DFT results

Crystal  System  Theory  Remark  Result
unsupported 8-cation-layer (110) slab cleaved from ferroelectric o-HfO$_{2}$ (Pca21)  biaxially strained by -1.5%, bare surfaces, polar axis [001]  HSE06 on r2SCAN+rVV10 geometries  this method missed its lab check; the k-mesh can miss a band edge  ionisation energy from the bulk band edge (mean of both faces) 6.93 eV
8-cation-layer free-standing (100) slab of NaCl-type MgO (Fm-3m)  2×2 surface unit cell, area 35 Å², H$_{2}$O adsorbed on both sides, 1 on each  r2SCAN+rVV10  the same calculation in HSE06 missed its lab check; sensitive to the arrangement of H; the k-mesh can miss a band edge  ionisation energy from the bulk band edge (mean of both faces) 5.55 eV
freestanding anatase (I41/amd) TiO$_{2}$ (110) slab with 12 cation layers  clean surface  r2SCAN+rVV10  not checked against measurements; the k-mesh can miss a band edge  two-surface average ionization energy (IE) 7.28 eV; EA (average of both surfaces) 4.55 eV; theoretical band-gap energy (counting any surface states) 2.72 eV
unsupported (110) nanosheet comprising 8 cationic layers of m-ZrO$_{2}$ (P21/c)  with 3 adsorbed HCl per face in a 39 Å² surface unit cell  one-shot HSE06 on r2SCAN+rVV10 orbitals and geometries  this method missed its lab check; sensitive to the arrangement of H; the k-mesh can miss a band edge  ionisation energy from the bulk band edge (mean of both faces) 9.57 eV